Simulation summary

When a FeSi64(100) slab (P-43m) (terminated by 7 Si (out of 8 Si) over FeSi8, from the bulk band edges) is calculated with r²SCAN, the E_vac − E_CBM is 4.3 eV.

When an IrCuCa3O6(010) slab (C2/c) (terminated by Ca2O2 over Ca, from the bulk band edges) is calculated with HSE, the E_vac − E_CBM is 2.2 eV.

When the (100) surface of SrB4O7 (Pmn21) (ending in SrO over B, from the bulk band edges) is calculated with r²SCAN, the E_vac − E_CBM is -3.0 eV.

When a Ti2Ca3O7(001) slab (I4/mmm) (terminated by TiO2 over Ca, from the bulk band edges) is calculated with HSE, the E_vac − E_CBM is 3.5 eV.

When the (010) surface of BaSr3Zr4O12 (Pm) (ending in O over O and 2 Zr, from the bulk band edges) is calculated with r²SCAN, the E_vac − E_CBM is 1.7 eV.

When an Ag3SbF12(110) slab (P-1) (terminated by F over F and 2 F, from the bulk band edges) is calculated with HSE, the E_vac − E_CBM is 7.6 eV.

We ran HSE on the (210) surface of AgZnF3 (Pm-3m) (ending in ZnF2 over AgF, from the bulk band edges) and found that its E_vac − E_CBM is 4.3 eV.

We ran HSE on the (11-1) surface of CaMg(AsO4)F (C2/c) (ending in F over Mg, from the bulk band edges) and found that its E_vac − E_CBM is 1.9 eV.

When the (10-11) surface of Sc3GaO6 (R-3) (ending in half a plane of Sc over O and ScO2, from the bulk band edges) is calculated with r²SCAN, the E_vac − E_CBM is 1.0 eV.

When the (010) surface of LaAuO3 (Pbcm) (ending in LaO2 over Au, from the bulk band edges) is calculated with r²SCAN, the E_vac − E_CBM is 3.1 eV.

When the (112) surface of CsSbClF3 (I-42m) (ending in Cs over 2 Cl, from the bulk band edges) is calculated with HSE, the E_vac − E_CBM is 1.3 eV.

When a Cd2OS(30-1) slab (Cm) (terminated by 2 Cd over CdO2S2, from the bulk band edges) is calculated with r²SCAN, the E_vac − E_CBM is 5.3 eV.

We ran r2SCAN+rVV10 on a CaRb4Br6(10-11) slab (R-3c) (terminated by Rb over Br, from the bulk band edges) and found that its E_vac − E_CBM is 1.4 eV.

When an AgLi2Sb(110) slab (F-43m) (terminated by AgLi2Sb over AgLi2Sb, from the bulk band edges) is calculated with r²SCAN, the E_vac − E_CBM is 3.1 eV.

When a Ti2Sr3O5F4(101) slab (I4/mmm) (terminated by F over Sr, from the bulk band edges) is calculated with r²SCAN, the E_vac − E_CBM is 3.3 eV.

We ran HSE on the (001) surface of CoAl4B2O10 (P21/c) (ending in O over O and Al, from the bulk band edges) and found that its E_vac − E_CBM is 3.6 eV.